Rh3GaFeCu3O9 in P3m1, no. 156
functional: r2SCAN+U+rVV10
bulk modulus B: 193 GPa

MoLiO3 in R3c, no. 161
functional: r2SCAN meta-GGA
total magnetic moment per atom: 0.00 Bohr magnetons per atom